DFT results

Calculations on HoGeSi in Cmcm with r2SCAN meta-GGA yield a width of the hyperbolic range of photon energy of 0.00 eV, a chroma C* of 3, a lightness L* of 75.8, a redness a* of 3, a yellowness b* of 1 and a least plasma energy over polarisations of 2.99 eV. Calculations on lithium niobate-type magnesium metatitanate with a fit to the RPA's screening (on r2SCAN's bands) yield an inverse range of the screening of 1.43 Å⁻¹. Calculations on Ba2SrTeO6 in R-3 with HSE06 hybrid DFT yield a calculated least direct gap of 5.41 eV. With r2SCAN+U, we obtain for CaLaCrTiO6 in P21 a density of 5.40 g/cm³ and an energy above competing phases of 8 meV/atom. Calculations on cubic pyrochlore yttrium pyrogermanate with Boltzmann equation in r2SCAN yield a share of the lattice thermal conductivity that is tunnelling between modes at 300 K by the Boltzmann equation in r2SCAN of 7.49 %, a ratio of the best direction's lattice thermal conductivity to the worst's at 300 K by the Boltzmann equation in r2SCAN of 1.00, a lattice thermal conductivity in its worst direction at 300 K by the Boltzmann equation in r2SCAN of 7.80 W/(m K), a mean width of the phonons, as a share of their frequency, at 300 K by the Boltzmann equation in r2SCAN of 2.30 % and a mean lattice thermal conductivity at 300 K by the Boltzmann equation in r2SCAN of 7.80 W/(m K). Calculations on the (10-2) surface plane of LaBi3Te6 in P21/m with r2SCAN+rVV10 (remark: perhaps lowered by a distortion) yield a surface energy of 0.38 J/m². Calculations on NaY(SeO3)2 in Pna21 with r2SCAN meta-GGA yield a density of 4.13 g/cm³, an energy above competing phases of -11 meV/atom and a cohesive energy of 4.64 eV/atom. In experiments on NaY(SeO3)2 (Pna21), the density is 4.132 g/cm³ (single crystal, calculated from X-ray cell, X-ray diffraction). With r2SCAN+rVV10, we obtain for Na3CuTe2 in Pnma a bulk modulus of 24 GPa.